{"compound": "BrNSi", "space_group": "Pbca", "method": "rev-vdW-DF2", "formation energy [eV/atom]": -1.01}
{"compound": "InNaS2", "space_group": "R-3m", "method": "HSE06 hybrid DFT", "formation energy [eV/atom]": -1.00}
{"compound": "LaO5SiSm", "space_group": "P21/c", "method": "r2SCAN meta-GGA", "formation energy [eV/atom]": -3.59}
{"compound": "OZr4", "space_group": "Cmce", "method": "r2SCAN meta-GGA", "formation energy [eV/atom]": -1.21}
{"compound": "NbPdS3", "space_group": "R-3", "method": "r2SCAN+rVV10", "formation energy [eV/atom]": -0.86}
{"compound": "Ti5Ta5N8", "space_group": "P63/mmc", "method": "r2SCAN meta-GGA", "formation energy [eV/atom]": -1.54}
{"compound": "AuF6Y", "space_group": "P4212", "method": "r2SCAN meta-GGA", "formation energy [eV/atom]": -2.80}
{"compound": "IrO6Pt2", "space_group": "P-31m", "method": "r2SCAN+rVV10", "formation energy [eV/atom]": -0.62}
{"compound": "O7RuTi2", "space_group": "P63/mmc", "method": "r2SCAN+rVV10", "formation energy [eV/atom]": -2.11}
{"compound": "CrMo2O6", "space_group": "Pnnm", "method": "r2SCAN+U", "formation energy [eV/atom]": -2.11}
{"compound": "B2Co4FeSi", "space_group": "I4/mcm", "method": "r2SCAN meta-GGA", "formation energy [eV/atom]": -0.23}
{"compound": "chalcopyrite magnesium silicon phosphide", "method": "HSE06 hybrid DFT", "formation energy [eV/atom]": -0.50}